Calculated properties

## LuV$_{30}$C$_{30}$H in No. 148
DFT-r2SCAN results
density ρ: 6.11 g/cm3
decomposition energy (negative if stable): 89 meV/atom
E$_{coh}$: 6.58 eV atom⁻¹
density of states at the Fermi energy: 0.50 per eV per atom